Within r2SCAN+U, VMo2O6 [P42/mnm] is found to have a highest magnetic moment on any atom of 1.14 μ_B, a net magnetization of 0.59 T, an absolute DOS spin polarization at EF of 100 % and a min(E_non-FM) − EFM of 17 meV per magnetic atom.

HgBe3Te4 [P-43m] (temperature: 300, mass of: Hg, mass: 112.4) was studied in Boltzmann equation in r2SCAN, with Hg's mass set to 112.4, where its average lattice thermal conductivity at 300 K (BTE, r2SCAN) with the atomic mass of one element changed equals 8.18 W/(m·K), its largest principal value of the r2SCAN BTE lattice thermal conductivity tensor at 300 K with the mass of one element artificially altered equals 8.18 W/(m·K), its lattice thermal conductivity along the least conductive direction at 300 K (BTE, r2SCAN, one element's atomic mass modified) equals 8.18 W/(m·K), its κL,max/κL,min at 300 K (r²SCAN, BTE, mass of one element modified) equals 1.00, its r2SCAN BTE isotope-pure κph at T = 300 K, averaged over directions, with one element assigned a different mass equals 8.54 W/(m·K) and its average frequency-normalised phonon broadening at 300 K from Boltzmann transport in r2SCAN with a modified mass for one element equals 1.02 %.